DFT results

Task: estimate the DFT-r2SCAN result for an O atom (bonded to 2 In and 2 Ga; 3.01 Å from the defect) at interstitial H (charge -1; as H on metal; nearest metals In at 1.7 Å, Ga at 2.4 Å, In at 2.6 Å, In at 3.1 Å and In at 3.2 Å) in glassy InGaZnO4 (remark: such values missed their lab check; a learned potential made the glass; usually not the lowest form at this charge).
Answer: ¹⁷O quadrupolar coupling constant C_Q 2.01 MHz and asymmetry ηQ of the quadrupole coupling tensor 0.20

Q: What does r2SCAN+rVV10 give for the etch step *Ga + *OH + HCl(g) → *Ga-Cl + H2O(g) (HCl turning OH into H2O) on hydroxylated β-Ga2O3(010), with 5.8 terminal OH and 5.8 bridging OH per nm² (supercell cross-section 1.37 nm²) (remark: not checked against measurements)?
A: The energy of reaction for infinitely separated reactants and products is -0.49 eV, the net energy change from separated reactants to separated products at the best site located is -0.61 eV, the energy change on forming the adsorbed products from the separated reactants is -1.39 eV and the E_des of the gaseous product is 0.90 eV.